compound	space group	case	theory	remark	result
monoclinic Na2H2OTe	Pm	[010] axis strained uniaxially by -1%	HSE06@PBE	-	calculated bandgap 2.29 eV
tetragonal NaAuB2Te4	I422	in the unit cell of NaAgB2Te4	GGA-PBEsol	-	N(E) within ~0.2 eV of EF 0.247 states/eV per atom
trigonal GaBN2	P3m1	-	DFT-LDA	doubtful: it includes the strain energy of another functional's geometry	formation energy from the elements -0.67 eV/atom
tetragonal CuAl3	I4/mmm	-	GGA-PBE	-	mean atomic volume 15.2 Å^3/atom
Zr3TiO6Te2	Pm	+1.6% biaxial strain in the (010) plane	GGA-PBE	-	N(E) within ~0.4 eV of EF 0.157 states/eV per atom; energy relative to the unstrained structure 2.696 meV/atom; average of the two in-plane principal stresses (tension taken as positive) 1.746 GPa
Ni2CuSn	F-43m	at 6 GPa	GGA-PBE	-	N(E) within ~0.2 eV of EF 0.548 states/eV per atom; ⟨vF⟩ 6.230 10⁵ m/s
cubic TiNb	Pm-3m	-	WC	-	electronic DOS g(EF) 1.947 states/eV per atom; relative energy vs. the Pmmn polymorph -28.65 meV/atom
tetragonal Pd5InAs	P4/mmm	+1% equibiaxial strain in (001)	GGA-PBE	-	strain perpendicular to the (001) plane -1.000 %
tetragonal EuFe4Pt4Al4	I4/mmm	-	PBE+U	-	formation energy from the elements -0.51 eV/atom
rhombohedral MgNi4S8	R-3m	-	GGA-PBE	-	a 6.745 Å; cell parameter along the c axis 17.99 Å; mass density 3.624 g/cm^3; average nearest-neighbour interatomic distance 2.301 Å
monoclinic Zr2I3Br3	Pm	under 1.5 GPa pressure	PET-OMat-S+D3(BJ) (machine-learned potential)	-	mean atomic volume 30.9 Å^3/atom
trigonal RbK2V3O8	P-3m1	-	PBE+U	-	a 5.771 Å; cell parameter along the c axis 7.666 Å
CoNi2Cu2	R-3m	-	GGA-PBEsol	-	formation energy from the elements 0.01 eV/atom
LiNbO3-type lithium tantalate	-	-1.2% equibiaxial strain in (0001)	GGA-PBE	doubtful	harmonic average of the effective mass of holes over crystal directions 1.739 m_0
orthorhombic TaZrV2Si4	Pmm2	-	PET-OMat-S (machine-learned potential)	-	mean atomic volume 15.2 Å^3/atom
ZrMoP	P-62m	-	GGA-PBE	-	calculated bandgap 0.00 eV